Relaxed structures from a DFT study of Ge on Si's site at the C core of the 90° Shockley partial in SiC (F-43m)

They can include metastable forms and reference structures, such as a clean host or a free molecule. Learned potentials proposed many of the starting structures, and made any amorphous part.

The defect in the dipole's cell (C288GeSi287, charge -2), relaxed in r2SCAN:
576
Lattice="15.0888 -15.1411 0.0158 16.9147 15.1411 -0.0209 0 0 12.3218" pbc="T T T"
C 8.443 -7.877 0.015
Si 15.604 -7.251 0.005
C 15.64 -5.366 0.005
C 20.924 -5.38 0.007
Si 22.696 -4.785 0.023
Si 6.603 -4.694 0.01
Si 17.425 -4.731 0.004
C 22.752 -2.9 0.026
C 27.846 -2.92 0.005
C 6.526 -2.801 0.005
C 17.532 -2.846 0.001
Si 2.876 -2.195 0.01
Si 14.032 -2.2 0.002
C 2.616 -0.307 0.031
C 14.296 -0.316 0.004
Si 0.812 0.322 0.002
Si 6.053 0.361 0.015
C 16.284 2.212 -0.001
C 27.27 2.161 0
Si 18.084 2.842 -0.004
Si 12.831 2.893 0.001
C 18.159 4.736 0.001
C 23.55 4.696 0.023
C 12.87 4.762 0.006
Si 25.352 5.34 0.002
Si 14.635 5.373 0.003
Si 19.953 5.355 0.005
C 9.34 7.241 -0.002
C 14.639 7.254 0.006
C 19.97 7.256 0.002
Si 11.105 7.85 0.021
Si 16.404 7.885 0
Si 21.758 7.891 0.005
C 11.081 9.714 0.05
C 16.365 9.775 -0.005
C 21.732 9.794 -0.005
Si 12.828 10.352 0.005
Si 18.13 10.408 -0.008
C 18.031 12.299 -0.016
Si 10.919 0.492 0.138
Si 23.542 2.774 0.056
Si 24.525 -2.328 0.168
C 25.099 -0.513 0.569
Si 8.821 0.501 1.165
C 26.608 -0.5 1.301
C 9.409 -2.734 1.449
C 13.052 -12.935 1.544
Si 14.813 -12.293 1.548
C 14.737 -10.407 1.547
C 20.03 -10.367 1.53
Si 11.132 -9.795 1.549
Si 16.504 -9.769 1.547
C 11.13 -7.883 1.545
C 16.487 -7.886 1.545
C 21.774 -7.882 1.538
Si 12.928 -7.249 1.548
Si 18.256 -7.248 1.544
C 12.964 -5.353 1.547
C 18.285 -5.371 1.544
C 7.55 -5.296 1.546
Si 20.056 -4.754 1.547
Si 9.369 -4.66 1.509
Si 14.768 -4.728 1.545
C 20.137 -2.876 1.541
C 14.876 -2.839 1.548
Si 11.34 -2.153 1.525
Si 16.69 -2.203 1.541
C 22.108 -0.402 1.495
C 16.935 -0.318 1.527
Si 18.754 0.311 1.5
Si 30.174 0.312 1.508
C 3.261 2.229 1.532
C 13.653 2.219 1.542
C 18.965 2.201 1.53
C 8.451 2.317 1.465
Si 26.277 2.749 1.548
Si 15.432 2.847 1.541
Si 20.795 2.806 1.534
Si 4.984 2.905 1.516
Si 10.206 2.943 1.525
C 15.5 4.737 1.543
C 20.851 4.713 1.543
C 26.25 4.68 1.536
C 10.222 4.793 1.539
Si 6.697 5.402 1.508
Si 11.994 5.377 1.545
Si 17.28 5.366 1.541
C 17.294 7.26 1.541
C 22.668 7.258 1.548
Si 13.751 7.869 1.548
Si 19.074 7.891 1.54
C 13.715 9.748 1.548
C 19.043 9.789 1.535
Si 15.464 10.393 1.536
Si 20.823 10.432 1.534
C 15.371 12.28 1.522
Si 17.11 12.93 1.522
C 16.888 14.821 1.517
Si 23.545 -7.294 1.551
Si 7.545 -7.228 1.557
C 23.54 -5.446 1.561
Si 25.288 -4.836 1.629
C 3.825 -2.811 1.554
Si 21.906 -2.281 1.555
Si 26.966 -2.333 1.554
Si 5.613 -2.144 1.567
C 5.337 -0.256 1.612
C 11.761 -0.299 1.59
Si 3.483 0.344 1.562
Si 13.508 0.326 1.561
C 24.402 2.184 1.648
Si 22.654 5.336 1.566
C 11.991 7.241 1.557
C 25.259 -2.989 1.724
Ge 23.924 0.24 1.887
C 9.097 -0.278 2.893
Si 8.604 -2.107 3.021
C 29.277 -0.337 3.008
Si 21.316 0.267 3.028
Si 27.398 0.266 2.957
Si 7.582 2.946 3.014
C 7.581 4.801 3.042
C 15.714 -12.927 3.087
Si 17.464 -12.285 3.091
C 12.049 -10.421 3.087
C 17.394 -10.403 3.086
Si 13.832 -9.779 3.086
Si 19.148 -9.759 3.081
C 8.442 -7.879 3.095
C 13.82 -7.888 3.085
C 19.128 -7.888 3.083
Si 15.603 -7.254 3.085
Si 20.891 -7.273 3.081
Si 10.237 -7.226 3.083
C 15.64 -5.368 3.085
C 20.897 -5.418 3.087
C 10.257 -5.303 3.07
Si 22.662 -4.848 3.095
Si 12.08 -4.704 3.086
Si 17.424 -4.732 3.084
Si 6.655 -4.636 3.093
C 22.665 -3.023 3.094
C 27.849 -2.906 3.102
C 12.164 -2.807 3.096
C 17.528 -2.85 3.082
C 6.645 -2.669 3.091
Si 2.869 -2.197 3.087
Si 14.025 -2.192 3.091
Si 19.312 -2.224 3.08
C 2.624 -0.306 3.086
C 14.301 -0.312 3.112
C 19.532 -0.336 3.064
Si 0.823 0.324 3.068
Si 10.874 0.346 3.091
Si 16.105 0.319 3.087
C 11.019 2.238 3.06
C 16.29 2.211 3.079
C 21.663 2.158 3.096
C 27.243 2.165 3.061
C 5.824 2.351 3.067
Si 18.09 2.84 3.074
Si 29.031 2.821 3.058
Si 12.797 2.85 3.077
C 12.851 4.734 3.084
C 18.164 4.737 3.079
C 23.546 4.696 3.13
Si 25.351 5.336 3.084
Si 9.345 5.397 3.074
Si 14.625 5.36 3.083
Si 19.96 5.358 3.082
C 14.632 7.244 3.085
C 9.339 7.251 3.083
C 19.979 7.267 3.079
Si 11.108 7.844 3.103
Si 16.4 7.88 3.08
Si 21.772 7.907 3.084
C 11.091 9.697 3.13
C 16.362 9.77 3.076
C 21.763 9.832 3.074
Si 12.827 10.355 3.094
Si 18.126 10.406 3.073
C 18.027 12.296 3.063
Si 14.465 12.915 3.054
Si 6.018 0.5 3.214
Si 23.531 2.778 3.185
Si 24.344 -2.358 3.289
C 23.817 -0.554 3.82
Si 8.112 0.508 4.249
C 22.287 -0.508 4.418
C 26.726 -0.384 4.542
C 8.44 2.32 4.549
C 13.037 -12.939 4.62
Si 14.807 -12.299 4.626
C 14.733 -10.411 4.627
C 20.029 -10.364 4.63
Si 11.147 -9.779 4.628
Si 16.501 -9.772 4.626
C 11.137 -7.874 4.622
C 16.484 -7.889 4.626
C 21.776 -7.881 4.622
Si 18.253 -7.252 4.623
Si 23.545 -7.285 4.639
Si 7.544 -7.229 4.637
Si 12.932 -7.247 4.623
C 12.968 -5.355 4.622
C 18.28 -5.377 4.625
C 23.542 -5.431 4.647
C 7.55 -5.299 4.632
Si 20.051 -4.766 4.624
Si 9.366 -4.664 4.621
Si 14.771 -4.729 4.626
C 20.123 -2.896 4.624
C 3.808 -2.83 4.622
C 14.882 -2.845 4.625
C 9.403 -2.736 4.619
Si 21.888 -2.333 4.617
Si 26.957 -2.276 4.631
Si 16.691 -2.204 4.622
Si 5.578 -2.145 4.627
C 16.936 -0.319 4.625
Si 3.421 0.336 4.645
Si 13.443 0.337 4.646
Si 18.732 0.315 4.609
Si 30.152 0.309 4.567
C 3.254 2.229 4.621
C 13.642 2.221 4.621
C 18.952 2.207 4.618
Si 15.43 2.844 4.618
Si 20.775 2.821 4.621
Si 26.335 2.809 4.634
Si 4.98 2.91 4.619
Si 10.2 2.898 4.599
C 15.498 4.735 4.622
C 20.843 4.724 4.627
C 26.278 4.713 4.619
C 10.218 4.765 4.609
Si 22.645 5.348 4.649
Si 6.699 5.4 4.594
Si 11.989 5.366 4.627
Si 17.28 5.363 4.619
C 11.989 7.233 4.639
C 17.292 7.257 4.62
C 22.664 7.265 4.63
Si 13.75 7.863 4.627
Si 19.073 7.886 4.619
C 13.717 9.739 4.628
C 19.039 9.782 4.612
Si 15.464 10.394 4.615
Si 20.818 10.422 4.613
C 15.37 12.285 4.601
Si 17.111 12.931 4.6
C 16.889 14.824 4.582
Si 25.3 -4.834 4.688
C 25.28 -2.986 4.748
Si 11.299 -2.155 4.653
C 5.164 -0.282 4.681
C 11.579 -0.27 4.694
C 24.555 2.143 4.739
Si 24.985 0.262 4.976
C 7.826 -0.283 5.96
Si 8.325 -2.138 6.093
C 19.629 -0.338 6.107
C 29.361 -0.341 6.122
Si 21.498 0.259 6.055
Si 27.565 0.262 6.077
C 21.688 2.159 6.139
C 5.875 2.257 6.144
Si 7.591 2.932 6.102
C 7.58 4.789 6.128
Si 9.347 5.384 6.149
C 18.031 12.299 6.144
Si 14.47 12.906 6.141
C 15.708 -12.927 6.168
Si 17.458 -12.283 6.171
C 12.052 -10.416 6.169
C 17.393 -10.398 6.167
Si 13.833 -9.776 6.169
Si 19.146 -9.741 6.162
C 8.441 -7.881 6.176
C 13.819 -7.885 6.167
C 19.134 -7.869 6.164
Si 15.604 -7.252 6.167
Si 20.903 -7.253 6.163
Si 10.239 -7.24 6.163
C 15.64 -5.366 6.167
C 20.923 -5.381 6.168
C 10.27 -5.329 6.15
Si 22.695 -4.786 6.185
Si 6.603 -4.694 6.171
Si 12.09 -4.714 6.163
Si 17.424 -4.732 6.165
C 22.75 -2.901 6.187
C 27.846 -2.919 6.167
C 6.526 -2.802 6.166
C 12.194 -2.826 6.162
C 17.531 -2.846 6.164
Si 2.876 -2.195 6.17
Si 14.032 -2.2 6.164
Si 19.325 -2.219 6.156
C 2.616 -0.307 6.191
C 14.295 -0.316 6.165
Si 0.812 0.322 6.162
Si 16.093 0.323 6.155
Si 6.054 0.361 6.176
C 16.283 2.212 6.16
C 27.265 2.156 6.162
C 11.075 2.341 6.154
Si 18.083 2.842 6.157
Si 23.537 2.758 6.224
Si 29.041 2.831 6.152
Si 12.831 2.893 6.161
C 18.158 4.736 6.162
C 23.549 4.685 6.188
C 12.87 4.761 6.167
Si 25.349 5.334 6.164
Si 14.635 5.373 6.164
Si 19.952 5.355 6.165
C 9.34 7.24 6.159
C 14.639 7.254 6.167
C 19.969 7.256 6.163
Si 11.106 7.847 6.182
Si 16.404 7.885 6.16
Si 21.758 7.891 6.167
C 11.083 9.709 6.211
C 16.365 9.774 6.156
C 21.732 9.794 6.156
Si 12.828 10.351 6.167
Si 18.13 10.408 6.152
Si 24.52 -2.323 6.334
Si 10.919 0.492 6.299
C 25.065 -0.498 6.779
Si 8.82 0.5 7.326
C 26.597 -0.495 7.478
C 9.409 -2.735 7.61
C 8.451 2.316 7.626
C 13.052 -12.936 7.704
Si 14.813 -12.293 7.709
C 14.737 -10.407 7.708
C 20.031 -10.367 7.691
Si 11.128 -9.802 7.71
Si 16.504 -9.768 7.708
C 11.128 -7.888 7.706
C 16.488 -7.885 7.706
C 21.775 -7.882 7.699
Si 12.927 -7.252 7.709
Si 23.545 -7.294 7.712
Si 7.544 -7.23 7.718
Si 18.257 -7.247 7.704
C 12.963 -5.355 7.708
C 18.287 -5.369 7.705
C 23.54 -5.446 7.721
C 7.55 -5.297 7.707
Si 9.368 -4.661 7.67
Si 14.768 -4.728 7.706
Si 20.06 -4.75 7.708
C 20.145 -2.869 7.702
C 3.825 -2.811 7.715
C 14.876 -2.84 7.709
Si 21.917 -2.27 7.716
Si 26.965 -2.332 7.716
Si 11.34 -2.153 7.686
Si 16.69 -2.203 7.703
Si 5.613 -2.144 7.728
C 22.17 -0.381 7.654
C 16.936 -0.318 7.689
Si 3.483 0.344 7.723
Si 13.507 0.326 7.722
Si 18.755 0.312 7.661
Si 30.175 0.312 7.668
C 3.261 2.229 7.693
C 13.653 2.219 7.703
C 18.963 2.202 7.691
Si 26.265 2.73 7.711
Si 15.432 2.847 7.702
Si 20.792 2.806 7.695
Si 4.984 2.905 7.676
Si 10.206 2.942 7.686
C 15.5 4.737 7.704
C 20.849 4.713 7.704
C 26.243 4.667 7.698
C 10.222 4.793 7.7
Si 22.654 5.332 7.728
Si 6.697 5.402 7.668
Si 11.994 5.376 7.706
Si 17.28 5.366 7.702
C 11.991 7.24 7.719
C 17.294 7.261 7.702
C 22.667 7.255 7.709
Si 13.751 7.869 7.708
Si 19.074 7.891 7.701
C 13.716 9.747 7.709
C 19.043 9.789 7.696
Si 15.465 10.393 7.696
Si 20.823 10.432 7.695
C 15.372 12.28 7.683
Si 17.11 12.93 7.682
C 16.889 14.821 7.676
Si 25.29 -4.84 7.787
C 5.337 -0.256 7.773
C 11.761 -0.299 7.752
C 24.381 2.11 7.816
C 25.263 -2.996 7.878
Si 23.915 0.234 8.033
C 9.097 -0.278 9.054
Si 27.408 0.265 9.117
C 15.715 -12.926 9.247
C 12.049 -10.422 9.247
C 17.394 -10.402 9.247
Si 13.832 -9.779 9.247
Si 19.149 -9.758 9.242
C 13.821 -7.889 9.246
C 19.129 -7.887 9.244
Si 15.604 -7.253 9.246
Si 20.892 -7.271 9.242
Si 10.236 -7.228 9.244
C 15.641 -5.367 9.245
C 20.9 -5.415 9.247
C 10.257 -5.304 9.231
Si 12.08 -4.705 9.247
Si 17.426 -4.731 9.245
C 17.532 -2.848 9.242
Si 2.869 -2.197 9.248
Si 19.318 -2.22 9.24
Si 8.604 -2.107 9.182
C 2.625 -0.306 9.246
C 19.545 -0.333 9.219
C 29.284 -0.337 9.168
Si 0.824 0.324 9.228
Si 16.104 0.32 9.248
Si 21.335 0.271 9.183
C 11.019 2.238 9.221
C 16.29 2.212 9.24
C 27.244 2.164 9.222
C 5.824 2.352 9.228
Si 18.089 2.841 9.235
Si 29.031 2.822 9.218
Si 7.582 2.946 9.175
Si 12.797 2.85 9.238
C 12.851 4.734 9.246
C 18.163 4.737 9.24
C 7.581 4.801 9.203
Si 25.35 5.331 9.245
Si 9.345 5.397 9.235
Si 14.625 5.36 9.244
Si 19.959 5.359 9.243
C 14.632 7.244 9.246
C 9.339 7.251 9.244
C 19.979 7.267 9.24
Si 16.4 7.88 9.241
Si 21.772 7.907 9.244
C 16.362 9.77 9.237
C 21.763 9.832 9.235
Si 18.126 10.406 9.234
C 18.027 12.296 9.224
Si 14.466 12.915 9.215
Si 17.465 -12.284 9.252
C 8.442 -7.882 9.255
Si 22.665 -4.844 9.255
Si 6.655 -4.636 9.253
C 22.673 -3.018 9.252
C 27.851 -2.907 9.262
C 12.163 -2.808 9.257
C 6.645 -2.669 9.252
Si 14.025 -2.192 9.252
C 14.3 -0.312 9.273
Si 10.874 0.346 9.252
C 21.66 2.159 9.258
Si 23.529 2.762 9.344
C 23.547 4.686 9.288
Si 11.109 7.844 9.264
C 11.092 9.696 9.291
Si 12.828 10.354 9.255
Si 24.353 -2.348 9.43
Si 6.018 0.501 9.375
C 23.847 -0.514 9.893
Si 8.111 0.508 10.41
C 22.304 -0.501 10.57
C 26.744 -0.381 10.699
Si 30.157 0.31 10.727
C 8.44 2.32 10.71
C 16.892 14.824 10.742
C 13.039 -12.938 10.779
Si 14.808 -12.298 10.786
C 14.734 -10.41 10.788
C 20.029 -10.363 10.791
Si 11.148 -9.777 10.789
Si 16.502 -9.771 10.787
C 11.138 -7.873 10.783
C 16.486 -7.888 10.786
C 21.776 -7.88 10.782
Si 18.254 -7.251 10.784
Si 23.546 -7.284 10.799
Si 7.544 -7.228 10.796
Si 12.932 -7.246 10.784
C 12.968 -5.354 10.782
C 18.283 -5.375 10.786
C 23.543 -5.429 10.807
C 7.55 -5.299 10.792
Si 20.054 -4.762 10.785
Si 25.299 -4.83 10.845
Si 9.366 -4.664 10.782
Si 14.771 -4.728 10.786
C 20.132 -2.891 10.784
C 3.808 -2.829 10.783
C 14.883 -2.844 10.785
C 9.403 -2.736 10.78
Si 21.9 -2.326 10.775
Si 26.96 -2.274 10.79
Si 11.298 -2.155 10.813
Si 16.693 -2.203 10.781
Si 5.578 -2.145 10.788
C 5.164 -0.282 10.841
C 16.938 -0.319 10.782
Si 3.421 0.336 10.806
Si 13.443 0.337 10.807
Si 18.735 0.316 10.765
C 3.254 2.229 10.782
C 13.642 2.221 10.782
C 18.953 2.207 10.779
Si 15.43 2.844 10.779
Si 20.776 2.821 10.783
Si 26.338 2.811 10.794
Si 4.98 2.91 10.78
Si 10.2 2.898 10.76
C 15.498 4.735 10.783
C 20.843 4.724 10.788
C 26.279 4.714 10.78
C 10.218 4.765 10.771
Si 22.646 5.348 10.806
Si 6.699 5.401 10.755
Si 11.989 5.366 10.788
Si 17.28 5.363 10.781
C 11.989 7.234 10.8
C 17.293 7.257 10.781
C 22.665 7.265 10.789
Si 13.751 7.863 10.788
Si 19.073 7.886 10.78
C 13.718 9.739 10.788
C 19.039 9.782 10.774
Si 15.464 10.394 10.776
Si 20.818 10.423 10.773
C 15.371 12.285 10.761
Si 17.112 12.931 10.761
C 25.279 -2.979 10.899
C 11.578 -0.27 10.855
C 24.558 2.146 10.898
Si 24.997 0.264 11.102
C 7.826 -0.283 12.121
Si 21.496 0.26 12.212
Si 27.576 0.266 12.233
C 15.709 -12.927 12.329
Si 17.458 -12.283 12.332
C 12.054 -10.413 12.33
C 17.394 -10.397 12.328
Si 13.835 -9.775 12.329
Si 19.147 -9.74 12.323
C 13.82 -7.883 12.327
C 19.134 -7.869 12.325
Si 20.903 -7.252 12.323
Si 10.24 -7.237 12.324
C 10.271 -5.328 12.311
Si 12.091 -4.713 12.323
C 12.195 -2.826 12.322
Si 19.326 -2.219 12.315
Si 8.325 -2.138 12.254
C 19.625 -0.337 12.263
C 29.368 -0.34 12.281
Si 16.094 0.323 12.314
C 21.694 2.16 12.301
C 5.875 2.257 12.305
C 11.075 2.341 12.315
Si 29.044 2.833 12.312
Si 7.591 2.933 12.263
C 7.58 4.789 12.289
Si 9.347 5.385 12.309
Si 14.471 12.906 12.302
